According to r²SCAN+rVV10, a shorted capacitor of wurtzite Al0.67Sc0.33N (0001) on Mo(110) and under W(110) (8 cation planes thick, ordered alloy with zigzag chains of the rarer cation, bcc Mo and bcc W strained to fit the film, abrupt single-domain model, polarized toward the top interface, at the interface that the polarization points away from) (remark: not checked against measurements) has a distance between the film's outermost cation plane and the first electrode plane of 2.55 angstrom, a rumpling of the electrode's first atomic plane of 0.29 angstrom, an electrode Bader charge (half nearest the interface) of 3.31 e/nm², a mean Bader charge q_Bader of the film's outermost N of -2.01 e and a greatest out-of-plane protrusion of the film's N atoms past its interfacial cation layer of 0.86 angstrom.
At the r²SCAN+rVV10 level, the short-circuited RuO2(100)/Pca2_1-Hf0.5Zr0.5O2(001)/RuO2(100) heterostructure with each electrode terminated by its O plane (8 cation planes thick, ordered alloy, rutile RuO2 strained to fit the film, abrupt single-domain model, polarization counted from cubic fluorite, with 1 O removed for each outermost cation at its top interface, polarized toward the top interface, at the interface that the polarization points toward) (remark: not checked against measurements; an electrode reconstructed; the film reconstructed here) shows a distance between the film's outermost cation plane and the first electrode plane of 0.70 angstrom, a rumpling of the electrode's first atomic plane of 0.54 angstrom and an electrode Bader charge (half nearest the interface) of -10.90 e/nm².
At the r²SCAN+rVV10 level, a shorted capacitor of polar (Pca21) ZrO2 (111) between Ru(0001) electrodes (6 cation planes thick, hcp Ru strained to fit the film, abrupt single-domain model, polarization counted from cubic fluorite, with 1/2 H added for each outermost cation at its top interface, polarized away from the top interface, at the interface that the polarization points toward) (remark: not checked against measurements) shows a distance between the film's outermost cation plane and the first electrode plane of 2.80 angstrom, a rumpling of the electrode's first atomic plane of 0.15 angstrom, an electrode Bader charge (half nearest the interface) of -0.72 e/nm², a mean Bader charge q_Bader of the film's outermost O of -1.27 e and a greatest out-of-plane protrusion of the film's O atoms past its interfacial cation layer of 0.80 angstrom.
At the r²SCAN+rVV10 level, a shorted capacitor of polar (Pca21) Hf0.5Zr0.5O2 (111) between Pt(111) electrodes (6 cation planes thick, ordered alloy, fcc Pt strained to fit the film, abrupt single-domain model, polarization counted from cubic fluorite, with 1/2 O removed for each outermost cation at its top interface, polarized away from the top interface, at the interface that the polarization points away from) (remark: not checked against measurements) shows a distance between the film's outermost cation plane and the first electrode plane of 2.60 angstrom, a rumpling of the electrode's first atomic plane of 0.58 angstrom, an electrode Bader charge (half nearest the interface) of -3.79 e/nm², a mean Bader charge q_Bader of the film's outermost O of -1.26 e and a greatest out-of-plane protrusion of the film's O atoms past its interfacial cation layer of 0.61 angstrom.